First-principles data

| crystal | space group | system | theory | remark | near-Fermi-level density of states (DOS, window half-width ≈ 0.4 eV) [states/eV per atom] |
|---|---|---|---|---|---|
| Hf$_{4}$TlSn$_{2}$ | Cmmm, no. 65 | - | PBE | - | 0.536 |
| Li3TlTe3 | Pm-3m | Sn substituting for Tl, 1 in 8 | optB88-vdW | doubtful | 0.375 |
| Ba$_{3}$HfNb$_{2}$O$_{9}$ | P4/mmm, no. 123 | $\mathrm{Va_{O}}^{0}$ defect (site 4 of 4), 30-atom cell | SCAN | - | 0.320 |
| Ti$_{8}$Mn$_{4}$Be$_{3}$Os | Pm-3m, no. 221 | $\mathrm{Be_{Mn}}^{0}$ defect (site 1 of 2), 32-atom cell | PBE | - | 0.672 |